Simulation summary

compound & symmetry & system & theory & result \\
\hline
IrNi3B2 & C2/m & (001) surface, 12.0 Å film & r2SCAN & electronic density of states near the Fermi level (within about 0.2 eV) 0.549 states/eV per atom \\
ZnBr2 & - & neutral Br vacancy in a sheet, 36-atom cell, Zn-rich & r2SCAN & ΔE$_f$ 2.73 eV \\
Hf2 S8 Sn1 Ti1 & No. 12 & isolated sheet, 1 ML & rVV10 & orientationally averaged effective hole mass (harmonic average) 0.357 m_0 \\
(101)-oriented MoSi2-type Ti$_2$Pd surface & No. 139 & 5.9 Å thick & r2SCAN+SOC & electronic density of states near the Fermi level (within about 0.2 eV) 1.204 states/eV per atom \\